Calculated properties

Within DFT-r2SCAN, CaBeO2 (P2_12_12_1) is found to have a ΔHf of -2.94 eV per atom. Within r2SCAN+rVV10, YCu2Te3 (C2/m) is found to have a ΔHf of -0.69 eV per atom.